Simulation summary

- NiAlCrO4 (Imma), ion: O, by: vacancy, directions: 1: r2SCAN+U (on a learned potential's structures, which DFT didn't relax again where its forces were small, with any size correction from that potential's own relaxations) (remark: here with no correction for the supercell's size) O vacancy migration barrier along the lowest-energy path 1.32 eV